Calculated properties

According to HSE06-D3(BJ)//r2SCAN+rVV10 with a ωB97M-V cluster correction, the etch step (*O)3SiF + HF(g) + H2O(g) → (*O)2SiF2 + *OH + H2O(g) (HF breaking the Si-O back bond, with H2O as the proton's relay; biaxially strained by +2%) on hydroxylated α-cristobalite SiO2(101) (4.9 OH/nm², single silanols) (cell area 1.70 nm²) (remark: not checked against measurements) has an E(slab with both reactants co-adsorbed) − E(slab) − ΣE(isolated molecules) of -1.24 eV, a reaction energy ΔE_r (free reactants → free products) of -0.02 eV and an E(adsorbed products) − E(separated reactants) of -0.59 eV. At the RPBE//r2SCAN+rVV10 level, the etch step (*N)HfF3 + HF(g) + H2O(g) → *NH + HfF4(g) + H2O(g) (HF breaking the last Hf-N back bond, with H2O as the proton's relay; once the site has reacted with 2 HF; Hf in place of the reacting Si atom; the site also has a dative bond to *NH2) on β-Si3N4(0001) (NH2: 6.0 nm⁻², NH: 6.0 nm⁻²) (cell area 1.50 nm²) (remark: not checked against measurements) shows an E(slab with both reactants co-adsorbed) − E(slab) − ΣE(isolated molecules) of -0.71 eV, a reaction energy ΔE_r (free reactants → free products) of -0.54 eV, an E(adsorbed products) − E(separated reactants) of -1.00 eV and an E(both gaseous products desorbed) − E(both adsorbed) of 0.46 eV.